First-principles data

r2SCAN meta-GGA run on indium at the coincidence-lattice interface of rhodium (111) with the oxygen-terminated (0001) face of α-quartz SiO2, most favorable segregation site, 1 solute per 0.81 nm², supercell with 13:4 surface cells, rotation angle 13.9°, in-plane strains in SiO2 of -1.5% and -1.5% (remark: an idealized interface, with no sites tried inside the SiO2) finished: nearest O neighbour distance from the In solute = 2.18 angstrom, nearest Rh neighbour distance from the In solute = 2.70 angstrom, Bader charge on the In solute atom = 1.13 e, V_Vor(In solute) = 15.3 Å3